First-principles data

* Co4Zn (space group I4/m): PBEsol N(E) within ~0.2 eV of EF 1.131 states/eV per atom, spin polarization P close to the Fermi level -66.11 %, arithmetic mean of the Voigt and Reuss shear moduli 86.57 GPa, Hill Young's modulus EH 228.3 GPa, elastic constant C11 306.3 GPa, elastic constant C12 145.8 GPa
* AgZr2Au3 (space group P4/mmm): r²SCAN-L N(E) within ~0.2 eV of EF 0.924 states/eV per atom
* MgY3O (space group Pm-3m): TM N(E) within ~0.2 eV of EF 0.564 states/eV per atom
* Hf4AsGeN2 (space group P-6m2), with the lattice vectors of Hf4AuGeN2: LAK N(E) within ~0.2 eV of EF 0.333 states/eV per atom
* V2MoTe6 (space group C2/m), -2.25% uniaxial strain along [010], other dimensions held: r2SCAN N(E) within ~0.2 eV of EF 0.376 states/eV per atom
* Ni2PdSi2 (space group P4/mbm): r²SCAN+rVV10 N(E) within ~0.2 eV of EF 0.148 states/eV per atom
* Ca5Ga (space group P4/mmm): HISS N(E) within ~0.2 eV of EF 0.622 states/eV per atom
* RuRh3 (space group Pmmm): PBEsol N(E) within ~0.2 eV of EF 1.104 states/eV per atom, average band velocity magnitude at EF 4.642 10⁵ m/s, arithmetic mean of the Voigt and Reuss shear moduli 192.6 GPa, Hill Young's modulus EH 478.3 GPa, ħω_p (directional average) 8.262 eV, ⟨ρλ⟩ (orientational average) 4.335 10⁻¹⁶ Ω m²